Computed values

rhombohedral ZrBiLaSrO₆ in R3, rhombohedral was studied in PBEsol, where its formation energy equals -2.85 eV per atom.
orthorhombic Pb₄SSe₃ in Cmmm, orthorhombic was studied in PBEsol, where its formation energy equals -0.54 eV per atom.
Within PET-OMat-S (machine-learned potential), tetragonal In₄AgTi₅ in P4/mmm, tetragonal is found to have a formation energy of -0.11 eV per atom.
Experimentally, CrS (phase not stated) has a formation enthalpy of -37.2 kcal/mol (298 K). CrS in P63/mmc was studied in SevenNet-0 (machine-learned potential) (remark: not the ground state), where its formation energy equals -0.54 eV per atom.
Within HSE06, rhombohedral Bi₂Au₃La₃AsH₃ in R3, rhombohedral (remark: doubtful: it includes the strain energy of another functional's geometry) is found to have a formation energy of -0.78 eV per atom.
Rb2MgH4 in I4/mmm was studied in r2SCAN, where its formation energy equals -0.33 eV per atom.
Within r²SCAN+SOC, trigonal ReNbSTe₃ in P3m1, trigonal (remark: doubtful: it includes the strain energy of another functional's geometry) is found to have a formation energy of -0.24 eV per atom.
tetragonal Cu₂InSb in P4/mmm, tetragonal was studied in rSCAN (remark: doubtful: it includes the strain energy of another functional's geometry), where its formation energy equals 0.21 eV per atom.
Within MACE-MPA-0 (machine-learned potential), monoclinic Al₄InCo in Pm, monoclinic is found to have a formation energy of -0.03 eV per atom.
Within PET-OMAD-S (machine-learned potential), rhombohedral AuPd₂Sr₄ in R3̄m, rhombohedral is found to have a formation energy of -0.49 eV per atom.
Within r²SCAN+rVV10, monoclinic PtPdGe₂S₆ in Cm, monoclinic is found to have a formation energy of -0.50 eV per atom.
Within HSE06, rhombohedral Pb₃CdSe₂Te₂ in R3m, rhombohedral is found to have a formation energy of -0.51 eV per atom.
orthorhombic FeP₃O₇ in C222₁, orthorhombic was studied in PBEsol (remark: not the ground state; doubtful), where its formation energy equals -1.11 eV per atom.
Within SevenNet-0 (machine-learned potential), trigonal AlIn₃NAs₃ in P3m1, trigonal is found to have a formation energy of -0.07 eV per atom.
cubic TiZnF₆ in Fm3̄m, cubic was studied in vdW-DF2, where its formation energy equals -3.24 eV per atom.
Within rVV10, trigonal Ga₅Sb₃N₇As in P3m1, trigonal is found to have a formation energy of 0.12 eV per atom.